DFT results

Calculations on an ordered monolayer of the aminosilane C10H12F5NSi (O-H* + R-SiMe2(NMe2) → O-SiMe2R* + HNMe2, R = pentafluorophenyl) on α-quartz SiO2(0001) with 9.7 geminal silanols per nm² with r2SCAN+rVV10 on rev-vdW-DF2 geometries (remark: this kind of calculation missed its lab check; at one density or more, includes a rearrangement of the surface) yield a surface density that minimises the energy per adsorbed molecule (1.95, 2.44 and 3.25 compared) of 1.95 molecules/nm².